The (010) surface of RbVO3 in Pbcm (11.3 Å film) was studied in BLYP, where its ionization potential equals 5.8 eV.

Within HSE06, a 2D sheet of Pb5S2I6 in C2/m, No. 12 (1 layer thick) is found to have an ionization potential of 6.4 eV.

The (101) surface of BiAgOSe in P4/nmm, No. 129 (7.3-Å-thick slab) was studied in PBEsol, where its ionization potential equals 4.9 eV.

Within MGGAC, the (100) surface of CsGaP in Immm (7.7 Å film) is found to have an ionization potential of 4.0 eV.

Within PBEsol, the (100) surface of LuCuO3 in Pnma (12.2 Å film) is found to have an ionization potential of 6.0 eV.

The (010) surface of Al2Ga3As4Sb in Cm, No. 8 (8.2-Å-thick slab) was studied in LDA, where its ionization potential equals 5.1 eV.

Within HISS, a (100) film of Fr2SnI4 (about 9 Å thick (on the ordered crystal's own axes), with Br for the outermost I) is found to have an ionization potential of 5.2 eV.

Within r2SCAN+rVV10, a 2D sheet of Zr2Se3Te in Cc, No. 9 (layer count 2) is found to have an ionization potential of 5.5 eV.

The (100) surface of ZnSeF in C2, No. 5 (13.6-Å-thick slab) was studied in PBEsol, where its ionization potential equals 5.8 eV.

Within r2SCAN+D3(BJ)-ATM, the (100) surface of BaI4 in P-1 (11.5 Å film) is found to have an ionization potential of 6.3 eV.

The (110) surface of cesium gold carbide (CsAuC2) in P4/mmm, No. 123 (6.7-Å-thick slab) was studied in r2SCAN, where its ionization potential equals 4.5 eV.

Within HSE06, the (010) surface of Cd3S2Se in Fdd2, No. 43 (18.8-Å-thick slab) is found to have an ionization potential of 6.5 eV.

Within HSE06, the (001) surface of orthorhombic antiperovskite Ba3SiO (14.8-Å-thick slab) is found to have an ionization potential of 1.7 eV.

Within r2SCAN, the (010) surface of yttrium molybdenum nitride (YMoN3) in Ama2, No. 40 (14.4-Å-thick slab) is found to have an ionization potential of 4.8 eV.

Within r2SCAN+D3(BJ)-ATM, a neutral Cl-site vacancy (2-fold site) in a sheet of silver gold chloride (AgAuCl4) (36 atoms/cell) (remark: doubtful) is found to have an ionization potential of 7.0 eV.

Within HSE06, the (100) surface of Rb3AuSn4 in Pmmn (14.1 Å film) is found to have an ionization potential of 3.3 eV.

The (100) surface of beryllium cadmium telluride (BeCd3Te4) in I-42m, No. 121 (12.5-Å-thick slab) was studied in r2SCAN, where its ionization potential equals 5.7 eV.

Within HSE12s, the (100) surface of Bi2Se2Te in Immm, No. 71 (12.7-Å-thick slab) is found to have an ionization potential of 5.6 eV.

A 2D sheet of Sn2HfS4Se2 in C2/m, No. 12 (layer count 3) was studied in LDA, where its ionization potential equals 6.1 eV.

The (100) surface of potassium sodium vanadium oxide (KNa2VO4) in I-42m, No. 121 (8.6-Å-thick slab) was studied in r2SCAN+rVV10, where its ionization potential equals 6.5 eV.

A sheet of SnO2 in P-3m1 (1 layer) was studied in optB88-vdW, where its ionization potential equals 8.5 eV. Experimentally, SnO2 (P42/mnm) has an ionisation energy of 7.9 eV.

Within r2SCAN+rVV10, the (110) surface of potassium barium mercury antimonide (KBaHgSb) in F-43m, No. 216 (11.6-Å-thick slab) is found to have an ionization potential of 3.0 eV.

Within HSE06, the (010) surface of cadmium mercury telluride (CdHg2Te3) in Cc, No. 9 (20.7-Å-thick slab) is found to have an ionization potential of 5.3 eV.

The (001) surface of pyrite-type FeTe2 in Pa-3, No. 205 (15.4-Å-thick slab) was studied in HISS (remark: doubtful: this k-mesh is coarse for a metal), where its ionization potential equals 6.0 eV.

Within PBEsol, the (010) surface of strontium hafnium lead oxide (Sr2HfPbO6) in P21/c, No. 14 (8.8-Å-thick slab) is found to have an ionization potential of 6.1 eV.

The (100) surface of tin mercury selenide (SnHg3Se4) in I-42m, No. 121 (12.5-Å-thick slab) was studied in r2SCAN, where its ionization potential equals 5.0 eV.

The (010) surface of monoclinic FeAsO4 (12.2-Å-thick slab) was studied in PBEsol (remark: not the ground state), where its ionization potential equals 6.6 eV.

The (110) surface of titanium platinum oxide (TiPtO4) in I41md, No. 109 (13.8-Å-thick slab) was studied in BEEF-vdW, where its ionization potential equals 7.2 eV.

Within MGGAC, a (100) film of BaYb2NiO5 (about 7 Å thick) (remark: doubtful; 4f levels left out) is found to have an ionization potential of 3.0 eV.

Within LDA, the (100) surface of Tl4InBr5 in I4/m (10.3 Å film) is found to have an ionization potential of 5.6 eV.

Within HISS+SOC, the (100) surface of Ga3P2As in C2/m, No. 12 (11.8-Å-thick slab) is found to have an ionization potential of 5.2 eV.

Within r2SCAN+D3(BJ), the (10-11) surface of hafnium platinum oxide (HfPt2O6) in P-31m, No. 162 (12.5-Å-thick slab) is found to have an ionization potential of 6.2 eV.